Co<sub>3</sub>Si (space group No. 139) by optB86b-vdW -> magnetic moment 0.6 μ_B/atom